Computed values

Within r2SCANh, LuDyS3 (Pnma, No. 62) (nonmagnetic calculation) (remark: 4f levels left out) is found to have a computed band gap of 3.14 eV.